formula, space group, method, computed VBM–CBM gap [eV]
2H-MoS2, "P6_3/mmc, no. 194", HSE, 1.41